First-principles data

Crystal; Symmetry; Functional; Result
NaSr2PuO6; P21/c; r²SCAN; "hole mass 6° off the c-axis 2.9 m_0; hole mass along the b-axis 6.7 m_0; hole effective mass mh* at 6° from the (100) normal 18 m_0"
NaCuTiS3; Pnma, no. 62; r²SCAN; "hole mass along the b-axis 0.45 m_0; hole effective mass along [001] 1.5 m_0"
Cs2KCdF5; Immm; r²SCAN; m*h,a 0.67 m_0
clinopyroxene NaMnGe2O6; -; r2SCAN+U; "hole effective mass at 6° from the c* axis 1.6 m_0; hole mass along the b-axis 14 m_0; hole effective mass mh* at 6° from [100] 18 m_0"
Rb2Li2PuSe4; C2/m; r2SCAN+rVV10; "hole mass along the b-axis 0.84 m_0; m*h,a 1.6 m_0"
C25H30Cl2FeN6O8; P1, no. 1; r2SCAN+rVV10; m*h,a 6.8 m_0
RbTlSrCl6; P-31c, no. 163; r2SCAN+rVV10; "mh (∥ ab) 30 m_0; hole effective mass along [001] 8.8 m_0"
K2MgGeTe4; I-42m, no. 121; r2SCAN+rVV10; "mh (∥ ab) 0.60 m_0; hole effective mass along [001] 1.2 m_0"
BaLa2VO5; Immm; r2SCAN+U; "m*h,a 6.6 m_0; hole effective mass along [001] 16 m_0; hole mass along the b-axis 39 m_0"
Ca2NbN3; Cmce, no. 64; r²SCAN; "m*h,a 0.39 m_0; hole effective mass along [001] 1.5 m_0; hole mass along the b-axis 42 m_0"
C6H13N3O11P2Zn2; P-1, no. 2; r2SCAN+rVV10; "hole effective mass at 12° from the c* axis 9.8 m_0; hole effective mass at 13° from [1−10] 17 m_0; hole effective mass at 16° from [110] 42 m_0"
Ra2NF; R-3m, no. 166; r2SCAN+rVV10; "mh (∥ ab) 3.0 m_0; hole effective mass along [001] 12 m_0"
K3ReCl2F6; C2/m, no. 12; r²SCAN; hole effective mass along [001] 12 m_0
Na4USe5; I4/m, no. 87; r2SCAN+rVV10; "mh (∥ ab) 4.4 m_0; hole effective mass along [001] 3.8 m_0"
MgSO4; I-4; r²SCAN; "mh (∥ ab) 24 m_0; hole effective mass along [001] 32 m_0"
SrPuGeO5; C2/c, no. 15; r²SCAN; hole effective mass along [001] 1.6 m_0